Computed values

[PBEsol ΔSCF on r2SCAN+rVV10 geometries] bare TiN (100) substrate, surface Ti atom (bonded to 5 N, and to O of the adsorbate; 0.2 Å above the adsorbate-free surface's top heavy atom) beside intact adsorbed HCHO, coverage 0.86 per nm² (remark: its lab check passed, but had no case like this; its calibration, in a metal, may not carry over): Ti 2p3/2 binding energy (referenced to the Fermi level, calibrated to one measured line) = 455.37 eV